Q: What does PBE+D3(BJ) give for a two-dimensional (2D) nanosheet of 4H-gallium selenide (thickness of 3 layers)?
A: The electron effective mass is 0.13 electron masses.

Task: estimate the PBEsol result for a two-dimensional (2D) nanosheet of Sc2SeTe2.
Answer: lattice constant a 4.008 Å, lattice constant b 6.931 Å, mean distance to the nearest neighbour 2.765 Å, height between the outermost atoms 6.650 Å and mean distance from Te to its 3 nearest neighbours 2.900 Å